First-principles data

| Compound | Functional | Result |
|---|---|---|
| Sc/AlSb(001) contact | r2SCAN | interface energy -1.19 J/m² |
| Hf2Te(100) covered by Co2Si(001) | r2SCAN+rVV10 | work of separation 3.07 J/m²; shortest distance across 2.52 Å; contact potential 0.75 eV |